crystal  symmetry  functional  result
InPO<sub>4</sub>·H<sub>2</sub>O  P-1  r2SCAN  square root of the per-axis mean-square displacement (MSD) of In at 298 K 0.074 angstrom; square root of the per-axis mean-square displacement (MSD) of H at 298 K 0.171 angstrom; square root of the per-axis mean-square displacement (MSD) of P at 298 K 0.070 angstrom; square root of the per-axis mean-square displacement (MSD) of O at 298 K 0.102 angstrom
Zr<sub>2</sub>Sb  I4/mmm  r2SCAN  a-axis resistivity at 300 K 30 μΩ cm; ρ<sub>c</sub>(300 K) 68 μΩ cm
HoZn<sub>3</sub>  Pnma  r2SCAN  T<sub>c</sub> (μ* = 0.10, no 4f moments) 0.64 K; T<sub>c</sub> (μ* = 0.16, no 4f moments) 0.10 K
Y(BH<sub>4</sub>)<sub>3</sub>  Fm-3c  r2SCAN  nearest-neighbour B–H distance 1.22 angstrom; nearest-neighbour Y–H distance 2.31 angstrom